Simulation summary

When C7H12N4O5 (P21) is calculated with r2SCAN+rVV10, the electron occupation of the 2p subshell per carbon atom is 2.5, the barycentre of the filled part of the C 2p band referenced to the valence band edge E_v is -5.46 eV, the electron occupation of the 1s subshell per hydrogen atom is 0.6, the barycentre of the filled part of the H 1s band referenced to the valence band edge E_v is -5.60 eV, the electron occupation of the 2p subshell per oxygen atom is 4.7 and the barycentre of the filled part of the O 2p band referenced to the valence band edge E_v is -3.48 eV. When BaInNbO5 (C2/c) is calculated with DFT (r2SCAN), the electron occupation of the 4d subshell per niobium atom is 2.5, the barycentre of the filled part of the Nb 4d band referenced to the valence band edge E_v is -3.32 eV, the electron occupation of the 2p subshell per oxygen atom is 5.0 and the barycentre of the filled part of the O 2p band referenced to the valence band edge E_v is -1.87 eV. When Zr2Ti4C3As3 (C2/c) is calculated with DFT (r2SCAN), the electron occupation of the 4d subshell per zirconium atom is 3.0, the electron occupation of the 3d subshell per titanium atom is 2.8, the mean energy of the filled titanium 3d states measured from the Fermi level is -2.50 eV, the electron occupation of the 2p subshell per carbon atom is 3.4, the mean energy of the filled carbon 2p states measured from the Fermi level is -3.25 eV and the electron occupation of the 4s subshell per arsenic atom is 1.6. We ran DFT (r2SCAN) on LaNbSi (P4/nmm) and found that its electron occupation of the 3p subshell per silicon atom is 2.9 and its mean energy of the filled silicon 3p states measured from the Fermi level is -2.26 eV.